DFT results

## amorphous SiO2 with 4.1 OH per nm², etch step (*O)2Si(OH)2 + HF(g) → (*O)SiF(OH)2 + *OH (HF breaking the Si-O back bond, with a neighbouring group of the surface as the proton's relay), at a site where one Si atom starts bonded to O at 1.60, O at 1.63, O at 1.64, O at 1.64 Å, 1.45 nm² cell
HSE06-D3(BJ)//r²SCAN+rVV10 results
remark: not checked against measurements; one patch of a glass that a learned potential made; one site of one small amorphous model; the surface is metastable, as it has a lower form
initial-state adsorption energy E_ads (negative values indicate binding): -0.74 eV